First-principles data

Formula; Space group; System; Functional; Remark; Result
Ir3Se2Te4; No. 12; -0.75% uniaxial strain along [100]; v2-sregTM; -; density of electronic states g(E) within roughly 0.2 eV on either side of the Fermi level 0.183 states/eV per atom
Ti3GaN; No. 63; -; DFT (PBEsol); -; "density of electronic states g(E) within roughly 0.2 eV on either side of the Fermi level 0.594 states/eV per atom; arithmetic mean of the Voigt and Reuss shear moduli 112.1 GPa; VRH-averaged elastic modulus E 275.0 GPa; Poisson's ratio (Voigt–Reuss–Hill average) 0.226; speed of sound (longitudinal, polycrystalline) 7.466 km/s; polycrystalline transverse sound velocity 4.441 km/s"
CoPd4Zn; No. 123; -; r2SCAN meta-GGA; doubtful: the cell isn't fully relaxed; "density of electronic states g(E) within roughly 0.2 eV on either side of the Fermi level 0.683 states/eV per atom; spin polarization near EF -57.22 %; maximum atom-resolved spin moment 2.323 μ_B; orbital moment of the most magnetic element 0.092 μ_B"
V6GePb; No. 200; at 6 GPa; DFT (PBEsol); -; density of electronic states g(E) within roughly 0.2 eV on either side of the Fermi level 1.470 states/eV per atom
Ni3Al3Si; No. 166; -; DFT (PBEsol); -; "density of electronic states g(E) within roughly 0.2 eV on either side of the Fermi level 0.336 states/eV per atom; arithmetic mean of the Voigt and Reuss shear moduli 83.72 GPa; VRH-averaged elastic modulus E 213.8 GPa; C11 295.3 GPa; C12 112.9 GPa; C13 79.80 GPa"
MoNi5; P-62m; at 20 GPa; WC; -; density of electronic states g(E) within roughly 0.2 eV on either side of the Fermi level 1.055 states/eV per atom
La5Ag4Al; No. 123; -; LDA (VWN); -; density of electronic states g(E) within roughly 0.2 eV on either side of the Fermi level 1.006 states/eV per atom
VSe2; P42/mnm; -; PBEsol+SOC; -; "density of electronic states g(E) within roughly 0.2 eV on either side of the Fermi level 0.863 states/eV per atom; maximum atom-resolved spin moment 0.259 μ_B; maximum on-site orbital magnetic moment (absolute value) 0.004 μ_B"